First-principles data

At the DFT-r2SCAN level, Ba6Ni5O15 (space group R32) shows a calculated band gap of 0.74 eV.
At the DFT-HSE06 level, SbCl4F (space group I-4) shows a calculated band gap of 2.82 eV.
At the DFT-HSE06 level, Hf2InN (space group P6_3/mmc) shows a calculated band gap of 0.00 eV.
According to DFT-HSE06, SrI4 (space group P-1) has a calculated band gap of 2.45 eV.
According to an optimally tuned hybrid with spin-orbit coupling, Ga2Al4O9 (space group C2/m) has a calculated band gap of 7.02 eV.
At the DFT-r2SCAN level, CoGa2Al6 (space group P-62m) shows a calculated band gap of 0.00 eV.
According to vdW-DF-cx, Ag2WSe4 (space group I-42m) has a calculated band gap of 0.90 eV.
According to DFT-HSE06, Ba(N3)Cl (space group P2_1/m) has a calculated band gap of 5.36 eV.